First-principles data

* V3InO6 (R3): DFT-HSE06 largest on-site spin moment 1.894 μB
* Rb2AgVSe4 (1 0 0) surface (Fddd), 4.4 Å film: DFT-r2SCAN largest on-site spin moment 2.426 μB